DFT results

compound	space group	functional	cell volume per atom [Å^3/atom]
Mo2C	I4/mcm	rev-vdW-DF2	11.7